DFT results

* Au6AgIn2 [P42/mnm]: r²SCAN DOS within ~0.4 eV of EF 0.259 states/eV per atom
* PdAu3 [Pmm2], neutral Au vacancy (site 1 of 3), 32-atom cell: GGA-PBEsol DOS within ~0.4 eV of EF 0.397 states/eV per atom